DFT results

| Formula | Space group | Method | Energy of the dominant peak in the electron energy-loss spectrum from time-dependent DFT [eV] |
|---|---|---|---|
| AlSiCN | R3m | time-dependent LDA | 21.6 |
| Mg$_{2}$Ir$_{5}$GaB$_{2}$ | P4/mbm | time-dependent r2SCAN | 25.1 |
| TaBeB | P$\bar{6}$m2 | time-dependent LDA | 23.2 |
| Li$_{2}$CS$_{3}$ | C2/c | time-dependent LDA | 18.3 |
| RbGdCl$_{4}$ | P2/c | time-dependent LDA | 21.4 |
| Cs$_{2}$BaMgCl$_{6}$ | Fm$\bar{3}$m | time-dependent LDA | 20.4 |
| VIrSi | Pnma | time-dependent r2SCAN | 23.3 |
| SrRu$_{2}$O$_{6}$ | P$\bar{3}$1m | time-dependent LDA | 30.3 |
| BaCl$_{4}$ | I4$_{1}$/amd | time-dependent LDA | 24.3 |
| NiV$_{3}$S$_{6}$ | P$\bar{1}$ | time-dependent LDA | 22.4 |
| Ru$_{2}$B$_{3}$ | P6$_{3}$/mmc | time-dependent r2SCAN | 27.6 |
| Li$_{3}$AlBr$_{6}$ | R3 | time-dependent LDA | 18.7 |
| KSCl$_{5}$ | C2 | time-dependent LDA | 22.6 |
| AlBS4 | C2/m | time-dependent LDA | 21.5 |
| RaBe2Cl6 | P-1 | time-dependent LDA | 23.0 |
| AlB2 | P6/mmm | time-dependent r2SCAN | 22.5 |
| AlHS2 | Pna21 | time-dependent LDA | 18.4 |
| HfTa4C5 | I4/mmm | time-dependent LDA | 25.8 |
| RePtB | R-3m | time-dependent LDA | 30.3 |
| RbMgCl3 | Pm-3m | time-dependent LDA | 22.2 |
| BP$_{5}$ | Amm2 | time-dependent LDA | 19.7 |
| EuSnCl$_{4}$ | P4/mmm | time-dependent LDA | 17.6 |
| GaAlO$_{3}$ | R$\bar{3}$ | time-dependent LDA | 24.6 |
| Re$_{8}$RuAl$_{2}$Si$_{3}$ | P4/mmm | time-dependent r2SCAN | 26.1 |
| EuAl$_{2}$O(BO$_{3}$)$_{2}$ | R32 | time-dependent LDA | 24.5 |
| VCr$_{2}$AlC$_{2}$ | P6$_{3}$/mmc | time-dependent LDA | 24.4 |
| RhBe | Pm$\bar{3}$m | time-dependent LDA | 25.8 |
| Li$_{4}$P$_{2}$S$_{6}$ | P$\bar{3}$1m | time-dependent LDA | 19.0 |
| OsRh | P$\bar{6}$m2 | time-dependent r2SCAN | 31.8 |
| MoB2 | P63/mmc | time-dependent LDA | 25.0 |
| PbCl2-type SnCl$_{2}$ | - | time-dependent LDA | 17.1 |
| Li2PbSiS4 | I-42m | time-dependent LDA | 18.1 |